Simulation summary

compound  system  functional  remark  result
amorphous SiO₂ surface bearing 4.1 OH per square nanometre  etch step (*O)2SiF2 + HF(g) + HF(g) → (*O)SiF3 + *OH + HF(g) (HF breaking the Si-O back bond, with a second HF as the proton's relay; once the site has reacted with 1 HF), site with one Si atom initially bonded to two F (1.57, 1.57 Å) and two O (1.61, 1.61 Å), 1.45 nm² surface cell  rev-vdW-DF2//r2SCAN+rVV10  not checked against measurements; one patch of a glass that a learned potential made; one site of one small amorphous model; the surface is metastable, as it has a lower form  combined adsorption energy of the two reactant molecules before reaction (negative = exothermic) -1.19 eV; reaction energy from the separated reactants to the separated products -0.50 eV; ΔE_rxn (separated reactants → separated products, most favourable site found) -0.58 eV; reaction energy before product desorption, relative to the separated reactants -0.82 eV; desorption energy of the gaseous reaction product 0.31 eV
hydrogen-terminated silicon (110) with one Si-H bond per top-layer atom  etch step (*Si)(*SiH)SiF2 + HF(g) + HF(g) → (*SiH)SiF3 + *SiH + HF(g) (HF breaking the Si-Si back bond, with a second HF as the proton's relay; once the site has reacted with 1 HF), 1.25 nm² supercell  r2SCAN+rVV10  not checked against measurements  combined adsorption energy E_ads of both molecules in the pre-reaction complex (negative if favourable) -0.75 eV; reaction energy from separated reactants to separated products -1.98 eV; energy of the adsorbed products relative to the separated reactants -2.14 eV; energy required to desorb the volatile reaction product 0.16 eV
β-Si₃N₄(101̄0) with a NH₂ coverage of 4.5 nm⁻² and a NH coverage of 4.5 nm⁻²  etch step (*N)2SiF2 + HF(g) + NH3(g) → (*N)SiF3 + *NH + NH3(g) (HF breaking the Si-N back bond, with NH3 as the proton's relay; once the site has reacted with 1 HF), surface unit cell of 1.32 nm²  r2SCAN+rVV10  not checked against measurements  combined adsorption energy of the two reactant molecules before reaction (negative = exothermic) -1.47 eV; reaction energy from the separated reactants to the separated products -1.14 eV; reaction energy before product desorption, relative to the separated reactants -1.53 eV; desorption energy of the gaseous reaction product 0.39 eV